Mg3WN4 (C2/m), +1% biaxial strain in the (001) plane / HSE06 / conduction-band effective mass 1.23 mₑ
SnPtO4 (Cmmm), +1.5% biaxial strain in the (100) plane / r²SCAN (remark: doubtful: the gap is so narrow that the bands may be crossed or inverted) / calculated min. direct gap 0.077 eV
tetragonal Hf3MnPd12 (P4/mmm) / rMS-RPBEl / magnetic moment per atom 0.28 μB/atom
monoclinic Ge6Se5 (C2/m) / MACE-MPA-0 (machine-learned potential) / heat of formation -0.08 eV atom⁻¹